First-principles data

According to TPSS, Sc replacing Te (Sc<sub>Te</sub>) (3-fold site) in GeAs<sub>2</sub>Te<sub>4</sub> in R-3m (1 in 16) (remark: doubtful: it includes the strain energy of another functional's geometry) has a substitution energy of -1.51 eV.